Computed values

1. reaction MoO* → Mo* + O* on Mo/N-terminated β-Mo2N(001): rev-vdW-DF2 (remark: this method puts whole depositions too far uphill) energy change of the surface reaction, each species adsorbed on its own 0.79 eV
2. hydroxylated m-ZrO2(-111), bridging OH coverage 4.5 nm⁻², reaction [C4H10O3P]H* + HfCl4 → [C4H10O3P]HfCl3* + HCl at a full inhibitor layer of butylphosphonic acid (bound by BuPO3H2 + OH* → PC4H10O3* + H2O; 4.5 per nm²), less one molecule per cell,, 1.33 nm² supercell: rev-vdW-DF2//r²SCAN+rVV10 (remark: not checked against measurements; a chelated product may be lower; the reference layer relaxed to a lower form) overall reaction energy, separated reactants to separated products -0.71 eV
3. the reaction CHOH* → CH* + OH* on Si-terminated MnP-type RhSi(011) (axes b < a < c): rev-vdW-DF2 (remark: not checked against measurements) energy change of the surface reaction, each species adsorbed on its own -0.78 eV
4. cleavage of bromine from surface-bound SiBr3, with SiBr2 and Br both staying adsorbed, on NbSi2(10-12) terminated by silicon: RPBE//rev-vdW-DF2 (remark: not checked against measurements) energy change of the surface reaction, each species adsorbed on its own -0.36 eV
5. non-crystalline Al2O3, reaction Al-O + HCl → Al-Cl + H-O of one molecule with one Al-O bond, mean of representative bonds, n = 3: r²SCAN on r²SCAN+rVV10 geometries (remark: the same calculation in r2SCAN+rVV10 missed its lab check on reaction energies; a learned potential made the glass; the search is unsure in glasses with a metal; many such bonds gave no path; at some sites the attacked bond doesn't fully break) product-state energy with the free molecule plus empty glass as the zero of energy (negative = more stable) 2.96 eV
6. a-SiCN:H with 39 at.% H (modeled as Si36N22C28H54), reaction Si-H + HBr → Si-Br + H2 of one molecule with one Si-H bond, minimum encountered when sampling such bonds: r²SCAN+rVV10 (remark: this method missed its lab check on reaction energies; the glass is a bond-switching model) final-state energy relative to the free reactant molecule and pristine glass (by-product in the gas phase, negative if exoergic) -1.20 eV
7. the reaction SiI(CH3)3* → Si(CH3)3* + I* on Mo(110): rev-vdW-DF2 (remark: not checked against measurements) energy change of the surface reaction, each species adsorbed on its own -1.82 eV
8. amorphous SiO2 with 4.1 OH/nm², reaction [C11H19O2]* + Ru(tmm)(CO)3 → [C11H19O2]Ru(tmm)(CO)2* + CO (Ru(tmm)(CO)3 = tricarbonyl(trimethylenemethane)ruthenium) at a full inhibitor layer of 2,2,6,6-tetramethyl-3,5-heptanedione (enol) (bound by Hthd + OH* → C11H19O2* + H2O; 1.4 per nm²), 1.45 nm² supercell: optB88-vdW//r²SCAN+rVV10 (remark: not checked against measurements; one patch of a glass that a learned potential made; the reference layer relaxed to a lower form; the slab has a lower form) reaction energy from the separated reactants to the adsorbed products 1.21 eV, overall reaction energy, separated reactants to separated products 1.22 eV
9. elementary step Al(CH3CH(CH2)CH3)Br* → CH3CH(CH2)CH3* + AlBr* over Al3Sc(111) (Al/Sc-terminated): optB88-vdW//rev-vdW-DF2 (remark: this method puts whole depositions too far uphill) energy change of the surface reaction, each species adsorbed on its own 0.48 eV
10. the reaction CH3NH* → CH3N* + H* on Ru(10-11): rev-vdW-DF2 (remark: not checked against measurements) energy change of the surface reaction, each species adsorbed on its own -0.81 eV
11. Si0.5Ge0.5(100)-(2×1), with one F on each dimer atom, etch step (*Ge)(*GeF)(*Si)SiF + F2(g) → (*Ge)(*Si)SiF2 + *GeF2 (F2 breaking the Si-Ge dimer bond), at a site where one Si atom starts bonded to F at 1.59, Si at 2.36, Ge at 2.39, Ge at 2.47 Å, 1.22 nm² cell: r²SCAN+rVV10 (remark: not checked against measurements; one random arrangement of the alloy) reaction energy from the separated reactants to the product -7.78 eV
12. the reaction hfac* + NH3* → Hhfac* + NH2* on Rh(211), Hhfac: hexafluoroacetylacetone (enol), hfac: hexafluoroacetylacetonate: optB88-vdW//rev-vdW-DF2 (remark: not checked against measurements) energy change of the surface reaction, each species adsorbed on its own -0.20 eV
13. step in which adsorbed Pt(CH3) and adsorbed O react to give adsorbed Pt(CH2) and adsorbed OH on Pt(111): r²SCAN+rVV10//rev-vdW-DF2 (remark: this method puts whole depositions too far uphill) energy change of the surface reaction, each species adsorbed on its own 0.07 eV
14. dissociation of adsorbed SiHF3 into SiF3* and H* on Si-terminated t-MoSi2(112) (tetragonal): RPBE//rev-vdW-DF2 (remark: not checked against measurements) energy change of the surface reaction, each species adsorbed on its own -0.99 eV
15. H-passivated Si(100)-2×1 with each dimer atom bonded to one H, reaction HfCp2Me2 → Hf(C5H5)2Me* + Me* (opening one of the surface's Si-Si bonds; HfCp2Me2 = bis(cyclopentadienyl)dimethylhafnium), 1.18 nm² supercell: rev-vdW-DF2//r²SCAN+rVV10 (remark: not checked against measurements) reaction energy from the separated reactants to the adsorbed products -0.44 eV
16. cleavage of hydrogen from surface-bound CH3CH(CH3)NCH2, with CH3CH(CH3)NCH and H both staying adsorbed, on CoSi2(111) terminated by silicon: optB88-vdW//rev-vdW-DF2 (remark: not checked against measurements) energy change of the surface reaction, each species adsorbed on its own -0.14 eV